Simulation summary

crystal, symmetry, system, theory, remark, result
Al₂B₅N₄P₃, "Imm2, No. 44", -, PET-OMAD-S (machine-learned potential), -, arithmetic mean of the Voigt and Reuss shear moduli 107.0 GPa; E_Hill 271.2 GPa; Voigt-Reuss-Hill Poisson ratio ν_VRH 0.267; calculated Vickers hardness (empirical relation) 16.16 GPa; polycrystalline longitudinal sound velocity 10.27 km/s; transverse elastic wave velocity in the polycrystal 5.792 km/s
Sr₂HfSnS₆, "P4mm, No. 99", -, r²SCAN, -, volume 26.8 A^3/atom
FeCoNi₂, "I4/mmm, No. 139", "under biaxial strain of +2.4% in the (001) plane, other dimensions fixed", r²SCAN, -, magnetic moment 1.51 μB per atom
MgZnO₂, "Pm, No. 6", -, PBEsol+D3(BJ), doubtful: it includes the strain energy of another functional's geometry, E − E(Pna21) 1.05 meV per atom
AgTlMnTe₂, "F222, No. 22", P = 1 GPa, HSE06, -, maximum spin magnetic moment on a single atom 4.420 μB
Li₂NbVS₄, "P6̄m2, No. 187", -, r²SCAN, doubtful: the gap is so narrow that the bands may be inverted, effective mass of electrons 0.86 m0
HfZr₂O, "C2, No. 5", -, PBEsol, -, volume 17.2 A^3/atom
C₆H₈Cl₂N₂Ni, "P2/c, No. 13", -, rVV10, without LO-TO splitting, top zone-centre optical mode 3233 1/cm
IrCo8, I4/mmm, -, SevenNet-0 (machine-learned potential), -, volume 11.2 A^3/atom
Na₃VSe₄, "Imm2, No. 44", cell parameters taken from Ag₃VSe₄, vdW-DF-cx, -, maximum spin magnetic moment on a single atom 0.211 μB
6H-barium ruthenium trioxide, "P6₃/mmc, No. 194", -, r²SCAN, -, D(E) averaged from about 0.4 eV below to about 0.4 eV above E_F 0.646 states/eV per atom
MgGaSiN₃, "Cc, No. 9", "under biaxial strain of +2% in the (001) plane, other dimensions fixed", GLLB-SC, -, computed band-gap energy 5.25 eV